Computed values

- Li2Pb2Te3 (P-3m1): HSE06 computed direct band gap 1.72 eV
- ScNiSi3 (#65): r2SCAN V/N 15.1 A^3/atom
- LiSnBr3 (#173): r2SCAN ε∞ (r2SCAN) 4.68
- Ba2CdSe3 (#62): Pollmann-Büttner model on r2SCAN+rVV10, with the ions' screening direct excitonic binding energy corrected for screening by lattice polarization 0.0316 eV, phonon-screened direct exciton radius 19.4 Å
- PbCl2 (P4/nmm): r2SCAN mass per unit volume 5.81 g cm⁻³ [measured: PbCl2 (cotunnite, Pnma): density = 5.85 g/cm³]
- Cs2SnCl4 (Aea2): DD-r2SCANH with spin-orbit coupling computed bandgap energy 4.69 eV
- CaAcN3 (Cm): PBEsol V/N 16.2 A^3/atom
- wurtzite AlN (P63mc): r2SCANh total magnetic moment per atom 0.00 μB/atom